Simulation summary

monoanion [Sb(C₂H₃O₂)(OH)₅]⁻ in water solution, octahedral, singlet, ligand bound by 1 carboxyl O; ligand, in any protonation state: acetate; B3LYP-D4/C-PCM with 12 explicit outer waters; avg. d(Sb–O_carboxyl) 2.105 Å; mean bond length ⟨Sb–OH⟩ 2.008 Å; number of H-bonds donated by the solute to the outer waters 4; no. of H-bonds accepted from outer H₂O 6